First-principles data

| Crystal | System | Method | Energy of the next electron configuration found above the lowest (0.45 Å apart) [eV] | Energy of the next electron configuration found above the lowest (0.5 Å apart) [eV] | Energy of the next electron configuration found above the lowest (0.6 Å apart) [eV] | Energy of the next electron configuration found above the lowest (0.7 Å apart) [eV] | Energy of the next electron configuration found above the lowest (0.8 Å apart) [eV] | Energy of the next electron configuration found above the lowest (0.9 Å apart) [eV] |
|---|---|---|---|---|---|---|---|---|
| pair of neutral Hf and Hg atoms in vacuum | lowest electronic state found | scalar-relativistic r2SCAN | 0.05 | 0.82 | 0.39 | 0.09 | 0.04 | 0.09 |